DFT results

- Mn2SnN3 in Cmc21, (110) surface, slab: large: RPBE E$_{ads}$(H) from RPBE -0.60 eV, E$_{ads}$(Cl) from RPBE -0.38 eV, difference in energy of adsorption (H minus Cl) at the GGA-RPBE level -0.23 eV
- Ti4Al2Bi in P4/nmm: r²SCAN mean surface energy of the equilibrium morphology 1.02 J/m^2, percentage of total facet area from the dominant form in the equilibrium morphology 53 %, flatness of the equilibrium crystal habit 2.27, elongation ratio of the Wulff shape 1, 5 nm particle formation energy -0.173 eV atom⁻¹
- Y$_{4}$GaO$_{6}$(AsO$_{4}$) in Cc, No. 9: HSE calculated smallest direct gap 5.41 eV, calculated E$_{g}$ (with SOC) 5.38 eV
- Hg3AsSCl in P3m1: r2SCAN+rVV10 net magnetization 0.0 Bohr magnetons per atom
- Na$_{2}$CuSbTe$_{3}$ in P2$_{1}$3, No. 198: r2SCAN+rVV10 shear modulus G 10 GPa, Young modulus 26 GPa
- Ti$_{2}$TaN$_{3}$ in C2/m, No. 12: r²SCAN calculated density 8.92 g/cm^3, energy above the lowest-energy combination of other phases 92 meV/atom, cohesive energy (E$_{coh}$) 6.94 eV atom⁻¹, DOS at the Fermi level 0.42 per eV per atom
- V$_{6}$MoSe$_{14}$ (0001) surface in R3, No. 146: r2SCAN+D4 surface energy σ 0.2 J/m^2
- NbPo$_{2}$ in P6$_{3}$/mmc, No. 194: r2SCAN+rVV10 (remark: the magnetic order is undecided) highest magnetic moment on any atom 0.74 μ_B, spontaneous magnetization 0.00 T, FM stabilisation energy against the most favourable competing order -2 meV per magnetic atom
- Ca11Pd2Ge17O48 in P1: HSE E$_{f}$ -2.1 eV atom⁻¹
- Ba$_{24}$UMo$_{7}$O$_{48}$ in P$\bar{1}$, No. 2: r2SCANh calculated density 6.09 g/cm^3, energy above the lowest-energy combination of other phases 23 meV/atom
- C54 TiGe$_{2}$ in Fddd, No. 70, interstitial He atom (He$_{\mathrm{i}}$): r²SCAN binding energy for single-He insertion -3.47 eV, effective volume of one added helium atom 12.8 Å3, change in the cell's net magnetic moment due to a single helium interstitial 0.00 μ_B
- NaYP2S6 in C2, no. 5: G0W0@r2SCAN calculated G0W0 band gap 4.19 eV
- Cs$_{2}$Ba$_{2}$SrO$_{4}$ in R$\bar{3}$m, No. 166: r2SCAN+rVV10 calculated band gap 2.0 eV
- FePt$_{2}$Cd in I4/mmm, No. 139: r²SCAN highest magnetic moment on any atom 3.48 μ_B, spontaneous magnetization 0.74 T, magnitude of the spin polarisation P at the Fermi energy 4 %, FM stabilisation energy against the most favourable competing order 94 meV per magnetic atom
- Sc$_{2}$TaS$_{6}$ in R$\bar{3}$, No. 148: vdW-DF-cx E$_{f}$ -1.4 eV atom⁻¹
- ZrTe$_{2}$ (0001) surface in P$\bar{3}$c1, No. 165: r2SCAN+rVV10 surface energy σ 0.1 J/m^2
- A15 V$_{3}$Pt (321) surface: r²SCAN E$_{vac}$ − E$_{F}$ 4.0 eV
- PbBi$_{2}$O$_{4}$ in R$\bar{3}$m, No. 166: optB86b-vdW exfoliation energy normalised by in-plane area 22.3 meV/Å^2
- La3NTe3 in P-1: r2SCAN+rVV10 cell volume per atom 31 Å³/atom
- NiTi$_{11}$O$_{24}$ in Immm, No. 71: r2SCAN+U cell volume per atom 10 Å³/atom
- CaNi$_{7}$O$_{14}$ in P$\bar{3}$, No. 147: r2SCAN+U+rVV10 E$_{f}$ -1.0 eV atom⁻¹
- Ge$_{11}$Si$_{5}$O$_{32}$ in P$\bar{4}$, No. 81: r2SCAN, averaged at 300 K, over all directions ⟨m$_{h}$*⟩ 15.94 m_e
- Y$_{2}$Zr$_{5}$O$_{13}$ in P1, No. 1: HSE calculated smallest direct gap 5.69 eV, calculated E$_{g}$ (with SOC) 5.67 eV
- Na$_{2}$Mg$_{3}$W$_{5}$N$_{10}$ in R3m, No. 160: r²SCAN E$_{f}$ -0.9 eV atom⁻¹
- MgNiTi$_{3}$SnO$_{10}$ in P$\bar{1}$, No. 2: HSE (remark: the magnetic order is undecided) net magnetization 0.0 Bohr magnetons per atom
- Sr$_{2}$MgIn$_{3}$ in Fmmm, No. 69: r2SCAN+rVV10 net magnetization 0.0 Bohr magnetons per atom
- Bi2CrV2WO14 in P-1: r2SCAN+rVV10 cell volume per atom 13 Å³/atom
- Ta2NiOs3Rh2 in P-4m2: r²SCAN shear modulus G 152 GPa, Young modulus 393 GPa
- BeWN$_{2}$ in R3m, No. 160: r²SCAN cell volume per atom 9 Å³/atom
- Ta$_{3}$AuC$_{2}$Sb in P2$_{1}$/m, No. 11: GGA-PBEsol cell volume per atom 15 Å³/atom
- AgSc$_{31}$Se$_{32}$S$_{16}$ in P1, No. 1: r2SCANh E$_{f}$ -2.0 eV atom⁻¹
- transjordanite (Ni$_{2}$P), (11$\bar{2}$1) surface plane, slab: large: r²SCAN adsorption energy of H$_{2}$O calculated with the r²SCAN functional -0.36 eV, adsorption energy of NH$_{3}$ calculated with the r²SCAN functional -0.81 eV, adsorption energy of H$_{2}$O relative to that of NH$_{3}$ at the r²SCAN level 0.44 eV